Computed values

Crystal & Space group & Method & Remark & Highest optical phonon frequency at Γ [1/cm] \\
\hline
La$_{3}$SnSb$_{2}$ & Immm & GGA-PBEsol & without LO-TO splitting & 141 \\
ScCoCuIn & F$\bar{4}$3m & GGA-PBEsol & without LO-TO splitting & 246 \\
BaSrRhGe & R3m & GGA-PBEsol & without LO-TO splitting & 218 \\
BaNi2Si & Pmmn & MACE-MPA-0 (machine-learned potential) & without LO-TO splitting & 358 \\
CsRbLa$_{2}$O$_{4}$ & P$\bar{6}$m2 & GGA-PBEsol & without LO-TO splitting & 425 \\
Co$_{4}$PtNi$_{2}$ & R3m & MACE-MPA-0 (machine-learned potential) & without LO-TO splitting & 252 \\
HfZrCoSi$_{2}$ & I$\bar{4}$m2 & PET-OMat-S (machine-learned potential) & without LO-TO splitting & 502 \\
BaAu$_{2}$Sn & R$\bar{3}$m & GGA-PBEsol & without LO-TO splitting & 138 \\
ZrTiSb2 & P21 & PET-OMat-S (machine-learned potential) & without LO-TO splitting & 224 \\
Tl$_{2}$ReCl$_{2}$Br$_{4}$ & C2/m & SevenNet-0 (machine-learned potential) & not the ground state; doubtful: it relaxed to a cell whose proportions differ from the given one's by over 8%; without LO-TO splitting & 267 \\
FePd$_{5}$Cu$_{6}$ & Immm & GGA-PBEsol & without LO-TO splitting & 251 \\
ZnGaSnSb$_{3}$ & Imm2 & SevenNet-0 (machine-learned potential) & without LO-TO splitting & 173 \\
PtPdNi$_{2}$ & R$\bar{3}$m & MACE-MPA-0 (machine-learned potential) & without LO-TO splitting & 266 \\
Mg$_{8}$PdAu$_{2}$ & Immm & GGA-PBEsol & without LO-TO splitting & 305 \\
NiAuSn$_{6}$ & R$\bar{3}$ & PET-OMat-S (machine-learned potential) & without LO-TO splitting & 207 \\
Fe4Pt4Ni & I4/mmm & EAM (force field) & without LO-TO splitting & 271 \\
V$_{5}$CoPt$_{4}$ & P4/mmm & SevenNet-0 (machine-learned potential) & without LO-TO splitting & 264 \\
TiVS$_{3}$ & P2$_{1}$/m & GGA-PBEsol & without LO-TO splitting & 441 \\
Ti$_{3}$In$_{3}$Al$_{2}$ & P$\bar{6}$2m & GGA-PBEsol & without LO-TO splitting & 323 \\
Nb2CSe2 & R-3m & rVV10 & without LO-TO splitting & 538 \\
Hf$_{2}$ZrC$_{2}$N & P$\bar{3}$m1 & PET-OMat-S (machine-learned potential) & without LO-TO splitting & 633 \\
Ti$_{2}$N$_{2}$O & Cmc2$_{1}$ & GGA-PBEsol & without LO-TO splitting & 870 \\
RhCuSe$_{4}$ & P2/m & PET-OMat-S (machine-learned potential) & without LO-TO splitting & 265 \\
SrMg2Au & Cmcm & MACE-MPA-0 (machine-learned potential) & without LO-TO splitting & 221 \\